First-principles data

formula & symmetry & case & theory & remark & result \\
\hline
orthorhombic MgCd2S2Te & Imm2, orthorhombic & - & LDA & - & electron band mass 0.13 m_0 \\
monoclinic GaAl2Cd3Sb3Te3 & Cm, monoclinic & - & MVS & doubtful & electron band mass 0.15 m_0 \\
Ruddlesden–Popper Ti2Sr3O7 & I4/mmm, tetragonal & - & GGA-PBEsol & without LO-TO splitting & highest Γ-point phonon frequency 681 cm⁻¹ \\
Ti2VC2 & R-3m & - & r²SCAN & - & volume per atom 11 Å³/atom \\
orthorhombic AgBa2 & Amm2, orthorhombic & - & PET-OMat-S (machine-learned potential) & - & bulk modulus 13 GPa \\
trigonal mercuric oxide & P3221, trigonal & uniaxial strain ε = +1.6% along [0001] & HSE06+D3 & doubtful: two programs disagree under rVV10 & calculated smallest direct gap 2.837 eV \\
hexagonal Hf2GeN & P63/mmc, hexagonal & using the Ti2GeN cell parameters & GGA-PBEsol & - & phonon-limited basal-plane resistivity at 300 K 8.315 μΩ·cm; phonon contribution to the c-axis resistivity at 300 K 15.74 μΩ·cm; EPC constant λ 0.367; electron mean free path (EMFP) at 300 K 10.69 nm \\
monoclinic Y6C2NO3 & C2/m, monoclinic & P = 4 GPa & HSE & - & calculated bandgap 0.0 eV \\
tetragonal InMoO4 & I41md, tetragonal & - & HSE12 & - & magnetic moment per atom 0.2 μB/atom \\
tetragonal Al2BSb3 & I-4m2, tetragonal & - & PET-OMAD-S (machine-learned potential) & without LO-TO splitting & highest Γ-point phonon frequency 500 cm⁻¹ \\
tetragonal Zr2ScZn & P4mm, tetragonal & using the MgScZr2 cell parameters & HSE & - & density of electronic states g(E) within roughly 0.2 eV on either side of the Fermi level 0.895 states/eV per atom; average band velocity magnitude at EF 2.372 10⁵ m/s \\
rhombohedral Au2SiSb & R-3m, rhombohedral & using the Au2GeSb cell parameters & GGA-PBEsol & - & electrical resistivity at 300 K 20 μΩ·cm \\